Calculated properties

Ca2I3Sn (P-3m1) was studied in r²SCAN+rVV10, where its first-step mass loss due to I release equals 21.9 %.